DFT results

orthorhombic Na2SrZnSb2 [Pmc21], temperature: 300 by Boltzmann equation in PET-MAD, on a structure that the potential relaxed and DFT didn't => mean lattice thermal conductivity κ_L at 300 K (BTE, machine learning potential) 0.63 W/m-K, phonon thermal conductivity in the direction of highest conductivity at 300 K from Boltzmann transport calculations with an ML potential 0.86 W/m-K, phonon thermal conductivity κ_ph in the direction where it is lowest, from the Boltzmann equation with an ML potential at 300 K 0.41 W/m-K, ratio of κ_L along the most conductive direction to that along the least conductive at 300 K (Boltzmann transport, ML interatomic potential) 2.10, isotopically pure mean κ_L at 300 K (MLIP, BTE) 0.63 W/m-K, mean ratio of phonon linewidth to phonon frequency at 300 K from the Boltzmann equation with MLIP force constants 4.9 %
ZrSiO4 [I41/amd], temperature: 300, grain: 20 by Boltzmann equation in PET-MAD, on a structure that the potential relaxed and DFT didn't => mean lattice thermal conductivity κ_L at 300 K (BTE, machine learning potential) 23.14 W/m-K, phonon thermal conductivity in the direction of highest conductivity at 300 K from Boltzmann transport calculations with an ML potential 29.36 W/m-K, phonon thermal conductivity κ_ph in the direction where it is lowest, from the Boltzmann equation with an ML potential at 300 K 20.03 W/m-K, ratio of κ_L along the most conductive direction to that along the least conductive at 300 K (Boltzmann transport, ML interatomic potential) 1.47, isotopically pure mean κ_L at 300 K (MLIP, BTE) 23.68 W/m-K, mean ratio of phonon linewidth to phonon frequency at 300 K from the Boltzmann equation with MLIP force constants 0.8 %; vs experiment: thermal conductivity = 5.02 W/(m K) (zircon, ceramic, 298 K)
KGaSe2 [C2/c], temperature: 300 by Boltzmann equation in PET-MAD, on a structure that the potential relaxed and DFT didn't => mean lattice thermal conductivity κ_L at 300 K (BTE, machine learning potential) 1.05 W/m-K, phonon thermal conductivity in the direction of highest conductivity at 300 K from Boltzmann transport calculations with an ML potential 2.01 W/m-K, phonon thermal conductivity κ_ph in the direction where it is lowest, from the Boltzmann equation with an ML potential at 300 K 0.56 W/m-K, ratio of κ_L along the most conductive direction to that along the least conductive at 300 K (Boltzmann transport, ML interatomic potential) 3.58, isotopically pure mean κ_L at 300 K (MLIP, BTE) 1.06 W/m-K, mean ratio of phonon linewidth to phonon frequency at 300 K from the Boltzmann equation with MLIP force constants 5.2 %
rhombohedral RbNa2Ag3Sb2 [R-3m], temperature: 300 by Boltzmann equation in PET-MAD, on a structure that the potential relaxed and DFT didn't => mean lattice thermal conductivity κ_L at 300 K (BTE, machine learning potential) 0.65 W/m-K, phonon thermal conductivity in the direction of highest conductivity at 300 K from Boltzmann transport calculations with an ML potential 0.67 W/m-K, phonon thermal conductivity κ_ph in the direction where it is lowest, from the Boltzmann equation with an ML potential at 300 K 0.60 W/m-K, ratio of κ_L along the most conductive direction to that along the least conductive at 300 K (Boltzmann transport, ML interatomic potential) 1.12, isotopically pure mean κ_L at 300 K (MLIP, BTE) 0.65 W/m-K, mean ratio of phonon linewidth to phonon frequency at 300 K from the Boltzmann equation with MLIP force constants 4.4 %
hexagonal KAlGe [P-6m2], temperature: 300, grain: 50 by Boltzmann equation in PET-MAD, on a structure that the potential relaxed and DFT didn't => mean lattice thermal conductivity κ_L at 300 K (BTE, machine learning potential) 6.96 W/m-K, phonon thermal conductivity in the direction of highest conductivity at 300 K from Boltzmann transport calculations with an ML potential 9.41 W/m-K, phonon thermal conductivity κ_ph in the direction where it is lowest, from the Boltzmann equation with an ML potential at 300 K 2.07 W/m-K, ratio of κ_L along the most conductive direction to that along the least conductive at 300 K (Boltzmann transport, ML interatomic potential) 4.53, isotopically pure mean κ_L at 300 K (MLIP, BTE) 7.22 W/m-K, mean ratio of phonon linewidth to phonon frequency at 300 K from the Boltzmann equation with MLIP force constants 1.1 %
ZnSc2O4 [R3m], temperature: 300 by Boltzmann equation in PET-MAD, on a structure that the potential relaxed and DFT didn't => mean lattice thermal conductivity κ_L at 300 K (BTE, machine learning potential) 7.32 W/m-K, phonon thermal conductivity in the direction of highest conductivity at 300 K from Boltzmann transport calculations with an ML potential 7.91 W/m-K, phonon thermal conductivity κ_ph in the direction where it is lowest, from the Boltzmann equation with an ML potential at 300 K 6.15 W/m-K, ratio of κ_L along the most conductive direction to that along the least conductive at 300 K (Boltzmann transport, ML interatomic potential) 1.29, isotopically pure mean κ_L at 300 K (MLIP, BTE) 7.40 W/m-K, mean ratio of phonon linewidth to phonon frequency at 300 K from the Boltzmann equation with MLIP force constants 3.5 %
orthorhombic calcium bromide [Pbcn], temperature: 300 by Boltzmann equation in PET-MAD, on a structure that the potential relaxed and DFT didn't => mean lattice thermal conductivity κ_L at 300 K (BTE, machine learning potential) 1.18 W/m-K, phonon thermal conductivity in the direction of highest conductivity at 300 K from Boltzmann transport calculations with an ML potential 1.30 W/m-K, phonon thermal conductivity κ_ph in the direction where it is lowest, from the Boltzmann equation with an ML potential at 300 K 1.03 W/m-K, ratio of κ_L along the most conductive direction to that along the least conductive at 300 K (Boltzmann transport, ML interatomic potential) 1.26, isotopically pure mean κ_L at 300 K (MLIP, BTE) 1.18 W/m-K, mean ratio of phonon linewidth to phonon frequency at 300 K from the Boltzmann equation with MLIP force constants 3.3 %
monoclinic AgYTe2O6 [P21/c], temperature: 300 by Boltzmann equation in PET-MAD, on a structure that the potential relaxed and DFT didn't => mean lattice thermal conductivity κ_L at 300 K (BTE, machine learning potential) 0.88 W/m-K, phonon thermal conductivity in the direction of highest conductivity at 300 K from Boltzmann transport calculations with an ML potential 1.05 W/m-K, phonon thermal conductivity κ_ph in the direction where it is lowest, from the Boltzmann equation with an ML potential at 300 K 0.70 W/m-K, ratio of κ_L along the most conductive direction to that along the least conductive at 300 K (Boltzmann transport, ML interatomic potential) 1.51, isotopically pure mean κ_L at 300 K (MLIP, BTE) 0.88 W/m-K, mean ratio of phonon linewidth to phonon frequency at 300 K from the Boltzmann equation with MLIP force constants 7.4 %